Computed values

tetragonal In$_{2}$AlAs$_{3}$ (space group I$\bar{4}$m2), free holes
functional: HSE06+SOC
maximum PF/τ at 300 K with a Seebeck coefficient of at least 100 μV/K in magnitude: 6.1 ×10¹⁰ W/(m K² s)
maximum PF/τ at 600 K with a Seebeck coefficient of at least 100 μV/K in magnitude: 23 ×10¹⁰ W/(m K² s)

rhombohedral La$_{7}$Mo$_{7}$O$_{30}$ (space group R$\bar{3}$)
functional: r2SCAN+U
1D u$_{rms}$(La) at 298 K: 0.080 Å
1D u$_{rms}$(Mo) at 298 K: 0.064 Å
1D u$_{rms}$(O) at 298 K: 0.091 Å